First-principles data

Mg2Zn3O5 (space group R-3m), Cu substituting for Zn (site 1 of 2), 16.7% Cu / DFT-r2SCAN / net spin magnetic moment per cell 1 μB / highest spin magnetic moment among all atomic sites 0.649 μB
open-framework Si (Si24) (space group No. 63), neutral silicon vacancy (V_{Si}) (site 2 of 3), 36-atom supercell / rSCAN (remark: doubtful) / net spin magnetic moment per cell 2 μB
rhombohedral Sb₂Te₃ (space group No. 166), neutral antimony vacancy (V_{Sb}), 35-atom supercell / r²SCAN+D3(BJ) (remark: doubtful) / net spin magnetic moment per cell 0.014 μB / highest spin magnetic moment among all atomic sites 0.001 μB
rhombohedral AlScO₃ (space group No. 161), neutral scandium vacancy (V_{Sc}), 40-atom supercell / DFT-PBE / net spin magnetic moment per cell 3 μB / highest spin magnetic moment among all atomic sites 0.393 μB
monoclinic NbTaY₂O₈ (space group No. 3), neutral yttrium vacancy (V_{Y}) (site 1 of 2), 24-atom supercell / DFT-PBEsol / net spin magnetic moment per cell 3 μB / highest spin magnetic moment among all atomic sites 0.466 μB
tetragonal MnMg₃Te₄ (space group No. 115), neutral native magnesium interstitial (Mgᵢ), 32-atom supercell / DFT (LDA) (remark: doubtful) / net spin magnetic moment per cell 0.210 μB / highest spin magnetic moment among all atomic sites 4.250 μB
hexagonal MoSSe (space group No. 187), chlorine at the selenium position (Cl_{Se}), 1 out of 8 / DFT (LDA) (remark: doubtful) / net spin magnetic moment per cell 0.000 μB / highest spin magnetic moment among all atomic sites 0.000 μB
rhombohedral Al₂O₃ (space group No. 160), lead at the aluminum position (Pb_{Al}) (6-fold site), 1 out of 14 / DFT-r2SCAN / net spin magnetic moment per cell 1 μB / highest spin magnetic moment among all atomic sites 0.172 μB
monoclinic AlInO₃ (space group No. 8), tin at the indium position (Sn_{In}) (4-fold site), with 25% tin / DFT-r2SCAN (remark: doubtful: the moment doesn't fit the electron count, so bands are partly filled on this k-mesh) / net spin magnetic moment per cell 0.532 μB / highest spin magnetic moment among all atomic sites 0.147 μB
tetragonal Cs₄F₂ICl (space group No. 83), tellurium at the chlorine position (Te_{Cl}), 1 out of 4 / DFT-PBEsol / net spin magnetic moment per cell 1 μB
rhombohedral Al₂PAs (space group No. 160), neutral interstitial hydrogen atom (Hᵢ), 28-atom supercell / DFT (LDA) (remark: doubtful) / net spin magnetic moment per cell 0.000 μB / highest spin magnetic moment among all atomic sites 0.000 μB
tetragonal MoWO₆ (space group No. 99), nitrogen at the oxygen position (N_{O}) (next to 1 W), with 8.33% nitrogen / DFT-PBE / net spin magnetic moment per cell 1 μB / highest spin magnetic moment among all atomic sites 0.440 μB
tetragonal AlGa₃P₄ (space group No. 115), silicon at the phosphorus position (Si_{P}) (next to 4 Ga), 1 out of 16 / DFT (LDA) (remark: doubtful) / net spin magnetic moment per cell 0.228 μB / highest spin magnetic moment among all atomic sites 0.033 μB
tetragonal Ga₂MnS₄ (space group No. 82), zinc at the gallium position (Zn_{Ga}) (site 2 of 2), with 25% zinc / DFT-PBE / net spin magnetic moment per cell 9 μB / highest spin magnetic moment among all atomic sites 3.869 μB
geikielite (TiMgO₃), phosphorus at the oxygen position (P_{O}), with 8.33% phosphorus / PBEsol+U / net spin magnetic moment per cell 0.999 μB / highest spin magnetic moment among all atomic sites 0.346 μB
CdCl2-type NiCl2 (space group R-3m), Se substituting for Cl, under -2% of biaxial strain in the (0001) plane, 12.5% Se / r²SCANh / net spin magnetic moment per cell 7 μB / highest spin magnetic moment among all atomic sites 1.606 μB
BCT-ZnO, copper at the zinc position (Cu_{Zn}), with 25% copper / PBE+U (remark: doubtful: the cell isn't fully relaxed) / net spin magnetic moment per cell 1 μB / highest spin magnetic moment among all atomic sites 0.546 μB
SrCaTi2O6 (space group I-42m), neutral Ti-on-Ca antisite, 40-atom cell / DFT-PBEsol (remark: doubtful: the moment doesn't fit the electron count, so bands are partly filled on this k-mesh) / net spin magnetic moment per cell 0.537 μB / highest spin magnetic moment among all atomic sites 0.456 μB
Ca2NF (space group R-3m), neutral N vacancy, 28-atom cell / PBE+D3(BJ) / net spin magnetic moment per cell 1 μB / highest spin magnetic moment among all atomic sites 0.058 μB
TlAg2I3 (space group Cmcm), Te substituting for I (2-fold site), 1 in 12 / PW91 / net spin magnetic moment per cell 1 μB / highest spin magnetic moment among all atomic sites 0.503 μB
Cd3Hg3Se5Te (space group P3m1), neutral Se vacancy (site 3 of 5), 36-atom cell / DFT-PBEsol (remark: doubtful) / net spin magnetic moment per cell 0.127 μB / highest spin magnetic moment among all atomic sites 0.022 μB
Al3GaO6 (space group R3), neutral Al vacancy (site 1 of 3), 40-atom cell / DFT-PBEsol / net spin magnetic moment per cell 3 μB / highest spin magnetic moment among all atomic sites 0.345 μB
zircon-type ScPO4 (space group I41/amd), Si substituting for P, 1 in 6 / DFT-r2SCAN / net spin magnetic moment per cell 0.993 μB / highest spin magnetic moment among all atomic sites 0.155 μB
hexagonal Sn₄Ni₇ (space group No. 187), neutral nickel antisite on the tin site (Ni_{Sn}) (11-fold site), 33-atom supercell / DFT-PBE (remark: doubtful) / net spin magnetic moment per cell 0.492 μB / highest spin magnetic moment among all atomic sites 0.244 μB
trigonal ZnCdMgO₃ (space group No. 156), manganese at the zinc position (Mn_{Zn}), 1 out of 4 / DFT-PBE / net spin magnetic moment per cell 4.959 μB / highest spin magnetic moment among all atomic sites 4.372 μB
ScAlN2 (space group R-3m), Hg substituting for Al, 1 in 8 / r²SCAN+rVV10 / net spin magnetic moment per cell 1 μB / highest spin magnetic moment among all atomic sites 0.141 μB
rock-salt CsCl (space group No. 225), sulfur at the chlorine position (S_{Cl}), 1 out of 16 / revPBE+D3(BJ) / net spin magnetic moment per cell 1 μB / highest spin magnetic moment among all atomic sites 0.962 μB
GaAlN2 (space group R-3m), C substituting for N, 12.5% C / DFT-PBEsol (remark: doubtful) / net spin magnetic moment per cell 0.224 μB / highest spin magnetic moment among all atomic sites 0.090 μB
monoclinic Al₂Ga₃InN₆ (space group No. 8), neutral gallium vacancy (V_{Ga}) (site 3 of 3), 36-atom supercell / r²SCAN+D4 / net spin magnetic moment per cell 3 μB / highest spin magnetic moment among all atomic sites 0.530 μB
orthorhombic VTaO₅ (space group No. 62), tungsten at the vanadium position (W_{V}), 1 out of 4 / DFT-HSE06 (remark: doubtful) / net spin magnetic moment per cell 0.000 μB / highest spin magnetic moment among all atomic sites 0.194 μB
hexagonal GaInSe₂ (space group No. 186), mercury at the gallium position (Hg_{Ga}), biaxial ε∥ = -1.5% on (0001), doping level 1/8 / DFT (LDA) (remark: doubtful) / net spin magnetic moment per cell 0.000 μB / highest spin magnetic moment among all atomic sites 0.000 μB
tetragonal Al₃AsSb₂ (space group No. 115), neutral interstitial hydrogen atom (Hᵢ), 24-atom supercell / DFT-PBE (remark: doubtful) / net spin magnetic moment per cell 0.319 μB / highest spin magnetic moment among all atomic sites 0.026 μB